formula  system  method  remark  result
amorphous organosilicate dielectric (SiCOH) averaging 0.33 methyl groups per silicon atom (simulated as Si30C10O55H30)  one CH4 molecule, in the limiting constriction of one cell, whose centre lies 1.69 Å from the nearest atom of the undistorted network, shortest contact 1.99 Å for H···H  rev-vdW-DF2 on r²SCAN+rVV10 geometries  not checked against measurements; the glass is a bond-switching model; a lower path may be missing  barrier to permeation (highest point of the easiest path through the glass, relative to the free gas) 0.65 eV; barrier to diffusion (highest point of the easiest path through the glass, relative to the lowest site) 1.00 eV
the reaction Sc(Me-amd)Cp2* → Sc(cyclo[CCHCHCHCH])(Me-amd)(Cp)* + H* on Al/Sc-terminated Al3Sc(111)  Me-amd: N,N'-dimethylacetamidinate  optB88-vdW//rev-vdW-DF2  this method puts whole depositions too far uphill  reaction energy (each species adsorbed separately) -1.11 eV